* m-zirconium(IV) oxide, defect pair of a Cl dopant on an O site and a vacant O site, charge 0, spin 1/2, on the O site with 3 Zr at a mean 2.09 Å and the O site with 3 Zr at a mean 2.09 Å, about C1 symmetry, nucleus: Zr with 6 O at 2.03 to 2.32 Å and 1 Cl at 2.47 Å, 4.59 Å from the atom with the most spin: DD-PBE0 on HSE06 geometries (remark: hardly checked against measurements for such a metal; the orbital term is left out, and may be large; the isotropic part lacks core polarization) axial ⁹¹Zr hyperfine coupling b (A∥ = a + 2b) -0.69 MHz